DFT results

Q: What does hybrid DFT (HSE06) give for Hf_Ga near the a-Al2O3/a-InGa3Zn2O8 interface (a-InGa3Zn2O8 side, 0.2 Å from interface 1, site with 4 O nearest neighbors) (remark: one site in one model; shallow levels aren't counted)?
A: The equilibrium charge state over the entire bandgap of amorphous InGa3Zn2O8 is 1 e.